Calculated properties

r2SCAN+rVV10 run on amorphous In17Sb12Te63Se8 (remark: a learned potential made the glass) finished: electronic dielectric constant = 16.3, static dielectric constant = 40.4